DFT results

Formula; Symmetry; Method; Result; expt.
BaTiTeO6; P-31c; DFT-r2SCAN; "me* (DOS) 3.0 m_0; effective density of states in the conduction band at room temperature 1.3e+20 per cm³; energy separation to the next conduction band 0.00 eV; effective mass of holes 3.4 m_0; hole density-of-states effective mass 5.3 m_0; valence-band effective DOS at room temperature 3e+20 per cm³"; -
Fe3CrSb2(PO4)6; R3; r2SCAN+U; "me* (DOS) 21 m_0; effective density of states in the conduction band at room temperature 2.4e+21 per cm³; separation between the lowest conduction band and the next one of the same spin 0.03 eV; absolute energy difference between the majority- and minority-spin conduction band edges 0.03 eV; effective mass of holes 20 m_0; hole density-of-states effective mass 13 m_0"; -
PbSnTe2; P4/mmm; r2SCAN+rVV10; "me* (DOS) 0.31 m_0; effective density of states in the conduction band at room temperature 4.4e+18 per cm³; energy separation to the next conduction band 0.00 eV; effective mass of holes 0.039 m_0; hole density-of-states effective mass 0.052 m_0; valence-band effective DOS at room temperature 3e+17 per cm³"; Pb0.50Sn0.50Te (alloy, NaCl type, Fm-3m): hole mass 0.385 m_e (4.5e+20 carriers per cm³, 77 K, susceptibility mass, p-type, Drude fit, infrared reflectivity)
orthorhombic barium nitridoborate (Ba3B2N4); P2_12_12_1; DFT-r2SCAN; "me* (DOS) 1.4 m_0; effective density of states in the conduction band at room temperature 4.4e+19 per cm³; energy separation to the next conduction band 0.06 eV; effective mass of holes 6.5 m_0; hole density-of-states effective mass 11 m_0; valence-band effective DOS at room temperature 9.2e+20 per cm³"; -
monoclinic C6H14Bi2I8N2O4S2; P2_1; r2SCAN+rVV10; "me* (DOS) 3.5 m_0; effective density of states in the conduction band at room temperature 1.6e+20 per cm³; energy separation to the next conduction band 0.01 eV; effective mass of holes 3.0 m_0; hole density-of-states effective mass 2.9 m_0; valence-band effective DOS at room temperature 1.3e+20 per cm³"; -
monoclinic PbBiVO5; C2/m; DFT-r2SCAN; "me* (DOS) 1.3 m_0; effective density of states in the conduction band at room temperature 3.6e+19 per cm³; energy separation to the next conduction band 0.43 eV; effective mass of holes 1.6 m_0; hole density-of-states effective mass 2.2 m_0; valence-band effective DOS at room temperature 8.1e+19 per cm³"; -
monoclinic YAg3Sc2Te6; C2/m; r2SCAN+rVV10; "me* (DOS) 1.4 m_0; effective density of states in the conduction band at room temperature 4.3e+19 per cm³; energy separation to the next conduction band 0.24 eV; effective mass of holes 0.28 m_0; hole density-of-states effective mass 0.50 m_0; valence-band effective DOS at room temperature 9e+18 per cm³"; -
K2LaBiS4; P2/m; r2SCAN+rVV10; "me* (DOS) 0.76 m_0; effective density of states in the conduction band at room temperature 1.7e+19 per cm³; energy separation to the next conduction band 0.62 eV; effective mass of holes 1.3 m_0; hole density-of-states effective mass 4.1 m_0; valence-band effective DOS at room temperature 2e+20 per cm³"; -
orthorhombic Ca2ZnAsP; Cmc2_1; DFT-r2SCAN; "me* (DOS) 0.55 m_0; effective density of states in the conduction band at room temperature 1e+19 per cm³; energy separation to the next conduction band 0.79 eV; effective mass of holes 0.51 m_0; hole density-of-states effective mass 0.66 m_0; valence-band effective DOS at room temperature 1.4e+19 per cm³"; -
orthorhombic Ba2PtH6; Cmce; DFT-r2SCAN; "me* (DOS) 1.1 m_0; effective density of states in the conduction band at room temperature 2.9e+19 per cm³; energy separation to the next conduction band 0.00 eV; effective mass of holes 0.57 m_0; hole density-of-states effective mass 8.8 m_0; valence-band effective DOS at room temperature 6.6e+20 per cm³"; -
orthorhombic CsCdGaF6; Imma; DFT-r2SCAN; "me* (DOS) 0.53 m_0; effective density of states in the conduction band at room temperature 9.5e+18 per cm³; energy separation to the next conduction band 3.11 eV; effective mass of holes 2.8 m_0; hole density-of-states effective mass 3.6 m_0; valence-band effective DOS at room temperature 1.7e+20 per cm³"; -
KNaAg2I4; I222; r2SCAN+rVV10; "me* (DOS) 0.59 m_0; effective density of states in the conduction band at room temperature 1.1e+19 per cm³; energy separation to the next conduction band 1.48 eV; effective mass of holes 0.56 m_0; hole density-of-states effective mass 0.59 m_0; valence-band effective DOS at room temperature 1.1e+19 per cm³"; -